DFT results

## β-PbF₂
GGA-PBEsol results
calculated energy gap: 4.28 eV
measured: band gap 5.0 eV (cubic)